Simulation summary

When the reaction O-H* + HfCl4 → O-HfCl3* + HCl at a full inhibitor layer of butylphosphonic acid (bound by BuPO3H2 + OH* → PC4H10O3* + H2O; 3.4 per nm²), less one molecule per cell, on OH-terminated amorphous SiO2 (4.1 OH nm⁻²) (1.45 nm² surface unit cell) is calculated with r2SCAN+rVV10 (remark: one patch of a glass that a learned potential made; the slab has a lower form), the qB(reacting O, TS) from Bader charge analysis is -1.53 e, the qB(reacting H, TS) from Bader charge analysis is 0.41 e, the qB(reacting Hf, TS) from Bader charge analysis is 2.58 e and the qB(reacting Cl, TS) from Bader charge analysis is -0.41 e.